DFT results

1. a-InGaZnO4 obtained at a quenching rate of 3 K ps⁻¹, Ga atom (with a share of the trapped electrons; neighbours O at 1.89, 1.89 and 1.99 Å; nearest metal Zn at 2.50 Å; 1.43 Å from the defect) at an O vacancy holding one H (charge -1; as H on metal; the missing O was bonded to 2 Ga and 1 Zn; nearest metals Zn at 1.4 Å, Ga at 1.4 Å, Ga at 2.0 Å, Zn at 3.4 Å and Zn at 3.7 Å): LAK on r2SCAN geometries (remark: such values missed their lab check; a learned potential made the glass; it may ionize in a larger cell; metals trap two of the electrons, and in HSE06 such forms are almost never as stable as charge +1) quadrupole coupling C_Q of ⁷¹Ga -25.1 MHz, field-gradient asymmetry η 0.70